DFT results

Task: estimate the r²SCAN+SOC result for a neutral missing tin atom (site 1 of 4) in tetragonal Sn9La2Mg in P4/mmm (24-atom simulation cell, with respect to the elemental phases) (remark: doubtful: it includes the strain energy of another functional's geometry).
Answer: ΔEf 0.15 eV

Q: What does r²SCAN give for the (100) surface of La2Ru2Al in Immm (8.0 Å film)?
A: The mean nearest-neighbor separation is 2.586 Å, the height difference between the highest and lowest nuclei in the film is 6.288 Å and the shortest interatomic contact is 2.399 Å.

Task: estimate the SevenNet-0 (machine-learned potential) result for a zirconium substitutional on hafnium (15-fold site) in triclinic Pd4TiHf2As4 in P1 (sublattice concentration 1/6).
Answer: energy of substitution -0.21 eV

Q: What does SevenNet-l3i5 (machine-learned potential) give for rhombohedral Tl2LaRbBr6 in R3?
A: The G_Hill is 3.18 GPa, the Hill-averaged Young's modulus is 8.84 GPa, the elastic stiffness coefficient c11 is 18.20 GPa, the elastic stiffness coefficient c12 is 12.88 GPa, the elastic stiffness coefficient c13 is 11.17 GPa and the elastic stiffness coefficient c33 is 14.83 GPa.

Q: What does GGA-PBEsol give for neutral antisite lithium on the aluminum sublattice in cubic AlPtLi2 in F-43m (64-atom simulation cell, with respect to the elemental phases)?
A: The ΔEf is 1.11 eV.

Q: What does MS2 give for Nb substituting for Hf (site 2 of 3) in Hf3W3C4Si2 in P3m1 (16.7% Nb)?
A: The electronic DOS in a window of about ±0.4 eV centered on the Fermi energy is 0.418 states/eV per atom.

Q: What does r²SCAN give for a two-dimensional crystal of Bi2SSe2 (remark: doubtful)?
A: The ionization potential (IP) is 6.59 eV.

Q: What does r²SCAN give for a germanium substitutional on boron in orthorhombic GaBNP in Pmc2_1 (sublattice concentration 1/8)?
A: The length of lattice vector a is 3.280 Å, the length of lattice vector b is 5.819 Å, the c-axis length is 5.148 Å, the mean distance between the dopant and its 2 nearest neighbours is 1.901 Å and the change in average atomic volume is 4.033 %.